1. cubic RhAl (space group Pm-3m), bound He–vacancy pair, with the vacancy on the Al site,, He with 8 Rh and 6 Al neighbors: r²SCAN+rVV10 on rescaled r²SCAN geometries (remark: not checked against measurements) binding energy of interstitial He to the vacancy (positive if they attract, without zero-point energy) 3.92 eV, binding energy of interstitial He to the vacancy (positive if they attract, with zero-point energy from r2SCAN) 3.95 eV
2. isolated Mo(ads) at step B (triangular microfacet) of Os(0001): transition-state theory on r²SCAN+rVV10 (remark: this method missed its lab check on barriers) rate per path of hopping along the step's foot (25 °C) 0.10 s⁻¹, rate per path of hopping along the step's foot (100 °C) 48 s⁻¹, rate per path of hopping along the step's foot (250 °C) 55000 s⁻¹, rate per path of hopping along the step's foot (400 °C) 2.7e+06 s⁻¹
3. intragranular diffusion of Cu in bulk Ru: DFT-PBEsol (remark: the same calculation in r2SCAN missed its lab check) activation energy including any defect formation 5.02 eV
4. baddeleyite (ZrO2), substitutional F impurity at the O site complexed with a substitutional Mg impurity at the Zr site, charge 0, spin 1/2, on the O site with 3 Zr at a mean 2.09 Å, about C1 symmetry, nucleus: Mg with 1 F at 2.06 Å and 6 O at 2.14 to 2.45 Å, part of the defect, 2.18 Å from the atom with the most spin: r²SCAN on HSE06 geometries (remark: this charge is never the stable one) quadrupole coupling eQVzz/h of ²⁵Mg -4.20 MHz, net spin on the atom (in its Voronoi cell) -0.003 electrons
5. gallium vacancy near the interface of HfO2 with the (0001) surface of GaN, 6.1 Å inside GaN from its Ga-polar (0001) interface with HfO2 (interface 1), bonded to 4 N: DFT-r2SCAN (remark: one site in one model; a metastable level in HSE06; not converged with the cell's size; the same calculation in HSE06 missed its lab check) transition level above valence band of GaN (-2/-3) 1.31 eV
6. cation-anion co-doped Hf0.5Zr0.5O2 (Sc on 6.25% of metal sites, H on 3.12% of anion sites) in the antipolar orthorhombic Pbca phase, σ = 0, single SQS configuration, Hf15Zr15Sc2O62H2: r²SCAN+rVV10 (remark: not checked against measurements) shortest edge of the pseudocubic cell 5.009 Å, middle edge of the pseudocubic cell 5.069 Å, longest edge of the pseudocubic cell 5.230 Å
7. c-Si, substitutional C complexed with substitutional C, total spin moment of 1 μB in the -1 charge state and 0 μB in the -2 charge state: HISS (remark: the pair isn't bound at some charges; such values missed their lab check) vertical photoionization energy (electron release from charge -2) 0.37 eV, vertical emission energy if radiative (hole capture at charge -2) 1.06 eV, vertical photoionization energy (hole release from charge -1) 1.40 eV
8. wurtzite Al0.75Sc0.25N with Ca on 2.08% of the cation sites and O on 2.08% of the anion sites, unstressed, one Al35Sc12CaN47O SQS, +P to −P along the lowest unconstrained path located, 48 f.u. switched: r²SCAN+rVV10 (remark: not checked against measurements) switching barrier 77.9 meV per formula unit
9. the reactant complex of the gas-phase ligand exchange IrF6 + Al(N(CH3)2)3 → Ir(N(CH3)2)F5 + Al(N(CH3)2)2F, quartet: PW6B95-D3(BJ)//ωB97X-D3(BJ) (remark: not checked against measurements; spin-contaminated; strong spin-orbit coupling is left out) enthalpy at 298 K relative to the separated reactants -411.4 kJ/mol
10. H abstraction from adsorbed SiHOC(CH3)(CHC(CH3)(O)), giving SiOC(CH3)(CHC(CH3)(O))* + H*, on Pt(111): harmonic transition-state theory on RPBE//rev-vdW-DF2 log10 of the forward rate constant in s⁻¹ (200 °C) 8.9, log10 of the forward rate constant in s⁻¹ (300 °C) 9.7, log10 of the forward rate constant in s⁻¹ (400 °C) 10.2, log10 of the backward rate constant in s⁻¹ (300 °C, per site at unit coverages) 9.6
11. ordered Hf0.5Zr0.5O2 (space group Pc), substitutional N impurity at the O site complexed with a substitutional Ti impurity at the Hf site, polar orthorhombic phase, Hf and Zr in alternate (001) planes, charge +1, on the O site with 2 Hf at 2.04 to 2.14 Å and 1 Zr at 2.17 Å, atom: Ti with 6 O at 1.92 to 2.18 Å and 1 N at 2.09 Å, part of the defect: DFT-r2SCAN Bader charge of Ti (ground state) 2.25 e
12. the gas-phase dissociative electron attachment e⁻ + Si(CH2SiMe3)Cl3 → Si(CH2SiMe3)Cl2⁻ + Cl: CCSD(T)//ωB97X-D3(BJ) (remark: not checked against measurements) thermochemical threshold energy at 0 K 2.51 eV
13. single Co adatom on monolayer h-BN under 1.5% of biaxial tension: rev-vdW-DF2 (remark: the same calculation in r2SCAN+rVV10 missed its lab check on metal adatoms; a closer site of lower spin may have been missed) adsorption energy from the free atom (negative if bound) -0.619 eV
14. alpha-Al2O3, substitutional Sc impurity at the Al site, lowest-energy configuration for each charge state: HSEsol (remark: the supercell may bias an open shell's anisotropy; not checked against measurements) lowest principal value of the elastic dipole (positive if it expands the crystal) (charge -1, Fermi level at the valence band top) 7.6 eV, middle principal value of the elastic dipole (positive if it expands the crystal) (charge -1, Fermi level at the valence band top) 21.3 eV, highest principal value of the elastic dipole (positive if it expands the crystal) (charge -1, Fermi level at the valence band top) 22.8 eV
15. gaseous Sc(NH2)(NEtMe)2, name: amidobis(ethylmethylamido)scandium: binary-encounter-Bethe (BEB) theory on Hartree-Fock orbitals with an ωB97M-V threshold (remark: not checked against measurements) peak total electron-impact ionization cross section 27.1 Å², electron energy at the peak of the ionization cross section 76 eV
16. the reaction HCOOH* → COOH* + H* on Ir(111) precovered with 1.9 (MeCp) per nm², 1.61 nm² cell: optB88-vdW//rev-vdW-DF2 (remark: the same calculation in rev-vdW-DF2 missed its lab check on clean surfaces' barriers; any barrier to entering the layer is left out) energy of the transition state relative to the gas-phase reactant -0.26 eV
17. splitting of surface-bound Ni(CH2CHCH2) into surface-bound Ni(CH2CHCH) and one hydrogen adatom on the nickel/silicon-terminated (010) face of NiSi (b the shortest axis, c the longest): r²SCAN+rVV10//rev-vdW-DF2 (remark: this method puts whole depositions too far uphill) reaction energy (each species adsorbed separately) 0.10 eV
18. amorphous In-Zn-O with In:Zn = 1:5, Zn atom (bonded to 4 O at 1.97 to 2.06 Å), pristine, quenched model 6: DFT-r2SCAN (remark: such values missed their lab check; a learned potential made the glass) quadrupole coupling C_Q of ⁶⁷Zn 20.7 MHz, field-gradient asymmetry η 0.66
19. Ru in place of one Al atom in the top plane of the Al-terminated NiAl(100) surface: rev-vdW-DF2 height of Ru above the clean surface's top atoms 0.08 Å, displacement of Ru from the lattice site 0.08 Å, distance from Ru to the nearest Al 2.61 Å, distance from Ru to the nearest Ni 2.65 Å, Bader charge of Ru -1.24 e, largest displacement of a host atom 0.28 Å
20. reaction Rh(cod)(Cp)* → Rh(cyclo[CCHCHCHCH])(cod)* + H* on Rh(211) precovered with 7.3 CO per nm², 1.78 nm² cell, cod: 1,5-cyclooctadiene: r²SCAN+rVV10//rev-vdW-DF2 (remark: the same calculation in rev-vdW-DF2 missed its lab check on clean surfaces' barriers; an adsorbate's ring lies on the surface, and has nearly left its metal; the slab's lower magnetic state isn't used) activation barrier from the adsorbed reactant 0.96 eV
21. C vacancy with added 3 H near the interface of SiO2 on the polar faces of 4H-SiC, 3.8 Å from the SiO2/4H-SiC(0001) Si-face interface (interface 1), on the 4H-SiC side: DFT-HSE06 (remark: one site in one model; not checked against measurements) binding energy (positive if bound) relative to 3 separate atoms of interstitial H 7.0 Å into the 4H-SiC (Fermi level at the VBM of 4H-SiC) 1.17 eV, binding energy (positive if bound) relative to 3 separate atoms of interstitial H 7.0 Å into the 4H-SiC (Fermi level at mid-gap of 4H-SiC) 7.26 eV, binding energy (positive if bound) relative to 3 separate atoms of interstitial H 7.0 Å into the 4H-SiC (Fermi level at the CBM of 4H-SiC) 3.09 eV
22. clean InP(110) surface, reaction CBr4(g) → CBr3* + Br* (dissociative adsorption; CBr3 goes to the P atom and Br to the In atom) at two top atoms that face each other across a trough (bare In and bare P), A = 1.47 nm² per surface cell: RPBE//r²SCAN+rVV10 (remark: not checked against measurements) adsorption energy before reaction (negative if bound) 0.10 eV, reaction energy (from the separated reactants to the product, at the best site found) -0.68 eV
23. amorphous Ga-Zn oxide (Ga:Zn = 1:5), Ga atom (bonded to 4 O; 3.07 Å from the defect) at an O vacancy with one H 2.6 Å away (charge -1; as H on metal; the missing O was bonded to 1 Ga and 2 Zn; the metals nearest to the vacant site are Zn at 1.4 Å, Zn at 1.5 Å, Zn at 1.8 Å, Ga at 2.5 Å and Zn at 2.9 Å): DFT-r2SCAN (remark: such values missed their lab check; a learned potential made the glass; it may ionize in a larger cell; metals trap two of the electrons, and in HSE06 such forms are almost never as stable as charge +1) quadrupole coupling C_Q of ⁷¹Ga 9.3 MHz, field-gradient asymmetry η 0.47
24. β-Si3N4, substitutional Se impurity at the N site, charge +2, spin 1/2, on the N site with 3 Si at a mean 1.73 Å, about C3h symmetry, nucleus: Si with 4 N at 1.72 to 1.78 Å, 3.39 Å from the atom with the most spin, mean of 6 alike: DFT-HSE06 (remark: the isotropic part lacks core polarization) isotropic ²⁹Si hyperfine coupling a 6.36 MHz, axial ²⁹Si hyperfine coupling b (A∥ = a + 2b) -0.46 MHz